{"compound": "α-cristobalite SiO2(101) with 4.9 single silanols per nm²", "system": "reaction O-Zr(MeCp)2(OMe)* + H2O → O-Zr(MeCp)2(OH)* + MeOH (co-reactant's ligand exchange; following O-H* + Zr(MeCp)2Me(OMe) → O-Zr(MeCp)2(OMe)* + CH4; the grafted Zr is bonded to one O of the surface), 1.63 nm² cell", "method": "transition-state theory on rev-vdW-DF2//r2SCAN+rVV10", "remark": "r2SCAN+rVV10 missed its lab check on barriers; a higher saddle may lie on the way", "log10 surface reaction rate constant (s⁻¹, from the adsorbed state, 300 °C)": 5.7, "log10 surface reaction rate constant (s⁻¹, from the adsorbed state, 400 °C)": 6.6}